{"formula": "Pt2Ni", "sg": "I4/mmm", "case": "(100) slab, 6.8 Å film", "xc": "DFT (r2SCAN)", "specific surface energy [J m⁻²]": 2.21}
{"formula": "GaAl3P2Sb2", "sg": "Cm", "case": "(010) slab, 6.2 Å film", "xc": "HISS", "calculated minimum direct band gap [eV]": 1.087}
{"formula": "MgCd3S3Se", "sg": "Pm", "xc": "DD-RSH-CAM", "calculated largest gap near E_F [eV]": 2.802, "calculated gap between the highest occupied and lowest unoccupied levels [eV]": 2.802}
{"formula": "AgBSe2", "sg": "P-1", "case": "two-dimensional (2D) nanosheet, 1 layer", "xc": "HSE06+D3", "calculated minimum direct band gap [eV]": 2.560, "directional harmonic mean hole mass ⟨1/m_h*⟩⁻¹ [mₑ]": 1.652}
{"formula": "WMo3S3Se5", "sg": "Cm", "case": "neutral Mo vacancy (next to 4 S and 2 Se), 24-atom cell, from the pure elements", "xc": "HSE06+D3(BJ)", "remark": "doubtful: it includes the strain energy of another functional's geometry", "E_f [eV]": 6.60}
{"formula": "Nb3Rh", "sg": "Fm-3m", "case": "(110) slab, 9.0 Å film", "xc": "hybrid DFT (HSE06)", "WF [eV]": 4.53}
{"formula": "PdSbF6", "sg": "Fm-3m", "case": "substitutional Bi impurity at the Sb site, 1 in 4", "xc": "DFT (r2SCAN)", "remark": "doubtful", "ΔE_sub [eV]": -0.39}
{"formula": "Sc4CS3", "sg": "I4/mmm", "case": "substitutional Cl impurity at the S site (site 2 of 2), 1 in 12", "xc": "PET-MAD-S 1.6 (machine-learned potential)", "ΔE_sub [eV]": 1.51}